Computed values

| compound | space group | case | theory | remark | density of states N(E) averaged over approximately EF ± 0.4 eV [states/eV per atom] |
|---|---|---|---|---|---|
| Cu₃SbSe₄ | No. 121 | point defect Te(Cu) (site 2 of 2), 1 of 12 replaced | N12 | - | 0.481 |
| NiAs-type PtSn | P63/mmc | Si substituting for Pt, 1 in 16 | vdW-DF2 | - | 0.411 |
| HfNiCuIn | No. 216 | point defect Sc(Hf), 1 of 8 replaced | HSE12 | doubtful: the average over energy may be far from the value at the Fermi level itself, and can even change the other way | 0.264 |
| Pd13B2 | P-1 | - | OFR2 | - | 1.037 |
| Chevrel-phase SrMo₆Se₈ | - | point defect P(Se) (3-fold site), 1 of 16 replaced | DFT-PBEsol | - | 0.444 |
| WPd₆Zn | No. 123 | neutral point defect Vac(Zn), simulation box of 32 atoms | DFT-PBEsol | - | 0.534 |
| La₂NiGa₁₀ | No. 139 | - | DFT-r2SCAN | - | 0.255 |
| CsCl-type PdAl | - | point defect Nb(Al), 1 of 16 replaced | r²SCAN+D3(BJ)-ATM | - | 0.412 |
| Sr₂Pt₃AuSi₄ | No. 115 | point defect Hg(Au), 1 of 4 replaced | AM05 | - | 0.417 |
| ZrNbTi₆Si₈ | No. 10 | neutral point defect Vac(Ti) (site 3 of 4), simulation box of 32 atoms | r²SCAN+SOC | - | 0.559 |
| BaCo₂B₂ | No. 139 | - | DFT-HSE06 | - | 0.233 |
| Y₂BiO₂ | No. 139 | point defect Ga(Bi), 1 of 5 replaced | DFT-r2SCAN | - | 0.235 |